We ran DD-PBE0 on HSE06 geometries on the B_Si–Al_Si complex in Si2N2O (disilicon dinitride oxide) (Cmc21) (charge -1, spin 1/2, about C1 symmetry, nucleus: Al with 1 O at 1.71 Å and 3 N at 1.80 to 1.90 Å, part of the defect, 1.9 Å from the atom with the most spin) (remark: the isotropic part lacks core polarization) and found that its ²⁷Al Fermi contact coupling A_iso is -25.4 MHz and its ²⁷Al anisotropic hyperfine constant b (A∥ = a + 2b) is 0.36 MHz. We ran r2SCAN ΔSCF on r2SCAN+rVV10 geometries on an O atom (bonded to 2 O) of intact adsorbed O3 on bare Ge(100) in the p(2×2) buckled-dimer reconstruction (at a coverage of 0.78/nm²) (remark: not checked against measurements; at best metastable, as a reacted form is lower) and found that its initial-state part of the O 1s shift (relative to O bonded to 2 O in gaseous O3) is -5.29 eV. We ran DD-PBE0 on HSE06 geometries on Ga on Sn's site next to Nb on Sn's site in rutile SnO2 (P42/mnm) (charge +1, spin 1/2, about Cs symmetry, nucleus: Sn with 6 O at 2.05 to 2.09 Å, 4.85 Å from the atom with the most spin, mean of 2 alike) (remark: the isotropic part lacks core polarization) and found that its isotropic ¹¹⁹Sn hyperfine coupling constant A_iso is 12.4 MHz and its anisotropic part (A∥ − a)/2 of the ¹¹⁹Sn hyperfine interaction is -0.65 MHz. We ran r2SCAN+rVV10 on polar o-ZrO2 co-doped with cation-site La (3.12%) and anion-site H (1.56%) (zero stress, single Zr31LaO63H SQS, single domain, axis 1 ∥ long axis, axis 3 ∥ P (fluorite reference)) (remark: not checked against measurements) and found that its elastic stiffness constant C44 is 86 GPa, its elastic stiffness constant C55 is 86 GPa and its elastic stiffness constant C66 is 120 GPa. When a C atom (bonded to 3 H and F) of intact adsorbed CH3F on pristine (001) facet of C54-type TiSi2 (at a coverage of 0.64/nm²) is calculated with RPBE ΔSCF on r2SCAN+rVV10 geometries (remark: not checked against measurements; the thin slab distorts; the surface is metastable, as it has a lower form), the ΔBE(C 1s) vs. C bonded to 3 H and F in CH3F(g) (adsorbate-free surface work function added) is -2.47 eV. We ran HSE06 (relaxed in HSE06) on interstitial hydrogen in amorphous indium magnesium oxide (In:Mg = 5:1) (sample-averaged, EF = CBM, ½H2 reference) (remark: a learned potential made the glass; not checked against measurements) and found that its E_f at the most stable site (q = +1) is -1.42 eV and its energy of formation at the most favourable site (charge -1, only the hydride included at -1) is 1.07 eV. When the band of the Si-N stretch of NH bonded to Hf and Si (one mode per cell) at the reacting site after the step N-Hf(NH2)(NMe2)2* + NH3 → N-Hf(NH2)2(NMe2)* + HNMe2 (earlier: Hf(NMe2)4 binds at N-H and loses NMe2 as HNMe2, then NH3 replaces the grafted group's NMe2 with NH2, releasing HNMe2) on β-Si3N4(0001) functionalized with NH2 at 6.0/nm² and NH at 6.0/nm² (simulation cell of 1.5 nm²) is calculated with rev-vdW-DF2 (remark: not checked against measurements; the product may have lower forms), the infrared intensity per cell for polarization perpendicular to the surface is 26 km/mol. When InAlP2 (P-4m2) with Mg on 12.5% of the In sites (1.4×10²¹ cm⁻³) (ordered alloy, periodic array of neutral dopants, at the undoped r2SCAN lattice, no spin-orbit coupling) is calculated with TASK on r2SCAN geometries (remark: the same calculation in HSE06 missed its lab check), the Drude effective mass of the pure host with as many valence-band holes on a homogeneous negative background is 0.684 m_0 and the unscreened plasmon energy of the undoped host at matched hole density in a homogeneous neutralizing background is 1.66 eV. When the thermal Ir ALD process (precursor: 1-ethylcyclopentadienyl-1,3-cyclohexadieneiridium(I), reactant: N2H4, substrate: Ir(100)) (doses: 10 Pa for 2 s then 100 Pa for 10 s, with 5 s purges, chd: 1,3-cyclohexadiene) is calculated with a mean-field microkinetic model on r2SCAN+rVV10//rev-vdW-DF2 (worse than guessing on published processes) (remark: this model missed its lab check; the model has no sink for the precursor's carbon, so any that stays limits growth; near this end, the cycles swing, perhaps falsely, and their mean is taken), the lowest deposition temperature within the ALD window, scanned from 50 to 400 °C is 350 °C. We ran r2SCAN-D4//ωB97X-D3(BJ) on the reactant complex of the gas-phase oxidative addition CuCp + SiH2Cl2 → Cu(SiH2Cl)CpCl (spin multiplicity 1) (remark: not checked against measurements) and found that its relative enthalpy ΔH at 298 K (isolated reactants taken as zero) is -137.1 kJ mol⁻¹. We ran r2SCAN with half a core hole on an O atom (neighbours Zn at 1.98 Å (which has 5 O), Zn at 2.02 Å (4 O), In at 2.11 Å (6 O), In at 2.40 Å (6 O)) in In-Zn-O in the amorphous phase (In:Zn at. ratio 5:1) (non-defective cell, melt-quench realization 7, spectrum broadened by 1 eV, photon energies calibrated using the experimental ZnO peak) (remark: not checked against measurements; a learned potential made the glass) and found that its absolute height of the 1st of 4 peaks in the oxygen K-edge absorption spectrum is 1.04 Mb, its cross section at the 2nd of 4 maxima in the O K-edge NEXAFS is 0.98 Mb, its O K-edge XANES peak cross-section (peak 3 of 4) is 0.93 Mb and its maximum cross-section of the 4th of 4 peaks in the O K-edge absorption spectrum is 0.48 Mb. We ran r2SCAN+rVV10 on r2SCAN geometries on an excess Ir atom in non-crystalline Hf2Si2O5N2 (charge +2, Fermi level at the gap centre, ⟨lowest-energy site⟩ averaged over the simulation cells) (remark: not checked against measurements; a learned potential made the glass) and found that its E_sol (ref. bulk Ir) is 3.86 eV and its solution energy referenced to the isolated Ir atom is -3.71 eV. When the reaction SiH2Cl* → SiH2* + Cl* (decomposition of an adsorbed fragment; the group's Cl moves to a surface Si atom that is three or more bonds from its site, and its Si atom bonds to a surface Si atom that is two bonds from its site) at the two atoms of one dimer (Si-SiH2Cl and Si-Cl) on otherwise clean Si(001)-2×1 under −3.0% in-plane strain (surface supercell of 2.22 nm²) is calculated with transition-state theory on r2SCAN+rVV10 (remark: this method missed its lab check on barriers; a state with two lone dangling bonds may have a lower, spin-polarized form; the reference surface relaxed to a lower form), the lg(k/s⁻¹) at 400 °C is 8.6 and the lg(k/s⁻¹) at 600 °C is 9.3. When the reaction cyclo[CH2CH2CHCHCH2CHCHCH]* → cyclo[CH2CHCHCH2CHCHCHCH]* + H* on Al/Cu-terminated θ-CuAl2(101) is calculated with rev-vdW-DF2 (remark: not checked against measurements; the surface itself rearranges), the ΔEr (each adsorbed species calculated separately) is 0.29 eV. We ran DFT-LDA on a coherent periodic TiO2/HfO2 multilayer in the anatase structure with (001)-oriented layers (2/1 cation monolayers per period, unstressed, C2/c phase, axes as in the undistorted anatase cell, a ≤ b) (remark: not checked against measurements) and found that its lattice constant a is 3.826 Å, its cell length b is 3.826 Å, its lattice constant c is 9.785 Å, its cell volume per formula unit is 35.80 Å^3 and its largest cell-angle deviation Δθ_max from 90° is 0.2 °. When Co substitution for Si at the (112)[1-10] symmetric tilt GB in C11b-type WSi2 (1 solute atom per 0.82 nm²) is calculated with r2SCAN meta-GGA (remark: not checked against measurements), the free-surface minus interface segregation energy per solute atom (Rice-Wang, negative = embrittling), with the solute at its as-cleaved surface site is 0.64 eV, the change in ideal work of separation per area, solute remaining where cleavage leaves it is 0.13 J m⁻² and the free-surface segregation energy ΔE_seg^FS in WSi2, relative to the solute on a substitutional bulk site, with the solute where cleavage leaves it (negative = segregation favored) is -0.39 eV. When the first transition state in the aqueous oxidation of the Ge-Ge bond of Ge(OH)2F-GeH3 (a cluster model of germanium) by H2O2 (3 further explicit waters, etchant at 1 mol/L, multistep oxidation; at this point: Ge-O forms and H transfer) is calculated with B3LYP-D4/C-PCM, the length of the Ge–Ge bond to the leaving group is 2.440 Å, the magnitude of the imaginary vibrational frequency is 370 cm^-1, the forming Ge–O bond distance is 2.099 Å and the angle θ between the incipient bond and the bond to the leaving group (LG) is 92 °. We ran HSE06 hybrid DFT on the N_O–Ge_Y complex in cubic yttrium oxide (Ia-3) (charge -1, spin 1/2, on the Y site with 6 O at a mean 2.28 Å, about C1 symmetry, nucleus: Ge with 1 N at 1.82 Å and 2 O at 1.91 to 1.95 Å, part of the defect and with the most spin) (remark: this charge is never the stable one; the isotropic part lacks core polarization) and found that its ⁷³Ge A-tensor principal component with the smallest absolute value is -668 MHz, its ⁷³Ge principal hyperfine coupling constant of intermediate magnitude is -669 MHz and its principal component of A(⁷³Ge) with the largest absolute value is -724 MHz. When diffusion of Sb along the fcc Rh Σ5 (210)[001] symmetric tilt GB is calculated with RPBE (remark: the same calculation in r2SCAN missed its lab check), the activation energy for diffusion along [001] (including any defect formation energy) is 1.82 eV, the activation energy for diffusion along [1-20] (including any defect formation energy) is 2.36 eV, the change in diffusion activation energy from bulk to boundary (direction of lowest activation energy) is -1.30 eV and the difference between grain-boundary and bulk activation energies plus segregation energy (lowest-barrier direction) is -2.01 eV. We ran LAK on r2SCAN geometries on an O atom (bonded to 3 Ga; 2.76 Å from the defect) at an O vacancy holding one H (charge +1; as H on metal; the missing O was bonded to 4 Ga; nearest metals Ga at 1.9 Å, Ga at 2.1 Å, Ga at 2.5 Å, Ga at 2.7 Å and Ga at 3.0 Å) in In-Ga-O in the amorphous phase (In:Ga at. ratio 1:5) (remark: such values missed their lab check; a learned potential made the glass; the structure isn't a minimum in HSE06; includes a lasting rearrangement of the glass) and found that its ¹⁷O C_Q is 6.50 MHz. When substitutional C on an O site with added H near the amorphous HfO2/amorphous In3GaZn2O8 interface (a-In3GaZn2O8 side of interface 2, d = 6.4 Å) is calculated with r2SCAN meta-GGA (remark: one site in one model; includes a wider rearrangement of the stack; the passivant doesn't stay bonded at the defect; not checked against measurements), the binding energy of H relative to a free H atom (positive if bound), charge state +6 before and after binding is 1.87 eV, the binding energy of H relative to a free H atom (positive if bound), charge state +5 before and after binding is 4.53 eV, the H binding energy with EF at the valence band edge of a-In3GaZn2O8 (free-atom reference, positive = bound) is 4.67 eV, the H binding energy with EF at midgap of a-In3GaZn2O8 (free-atom reference, positive = bound) is 4.08 eV and the binding energy of H relative to a free H atom (positive if bound), Fermi level at the CBM of amorphous In3GaZn2O8 is 3.49 eV. When the reaction W-O + H2S → W-SH + H-O of one molecule with one W-O bond in amorphous WO3 network (a single typical 1.81 Å bond between the attacked W (bound to 4 O) and the leaving O (bound to 2 W, bond angle 124°)) is calculated with PBE0-D3(BJ) on r2SCAN+rVV10 geometries (remark: the same calculation in r2SCAN+rVV10 missed its lab check on reaction energies; a learned potential made the glass; its cells are open ones, with large voids; the search is unsure in glasses with a metal; the attacked bond doesn't fully break), the overall reaction energy from the free gas molecule and guest-free glass to the product (negative if downhill) is 0.18 eV. When tetragonal (P42/nmc) HfO2:Ba with Ba at a cation-site fraction of 6.25% and compensating V_O at an O-site fraction of 3.12% (polar-phase (001) in-plane lattice, ε∥ = -2%, this phase in its lowest-energy epitaxial orientation, single quasirandom Hf30Ba2O62 supercell) is calculated with DFT-LDA (remark: not checked against measurements; the tetragonal cell is distorted, and is tetragonal only on average), the min(apc, bpc, cpc) is 4.873 Å, the intermediate pseudocubic lattice parameter is 5.121 Å and the largest pseudocubic lattice parameter is 5.184 Å. When an In atom (bonded to 5 O and 1 H; to 6 O without the defect; 2.26 Å from the defect) at an O vacancy holding one H (charge +1; as H on metal; the missing O was bonded to 4 In; nearest metals In at 1.9 Å, In at 2.3 Å, In at 2.6 Å, In at 2.8 Å and In at 3.3 Å) in In-Ga-O in the amorphous phase (In:Ga at. ratio 3:1) is calculated with HSE06 on r2SCAN geometries (remark: such values missed their lab check, which had only other elements; a learned potential made the glass; the sign means little, as η is near 1), the ¹¹⁵In quadrupolar coupling constant C_Q is -280 MHz.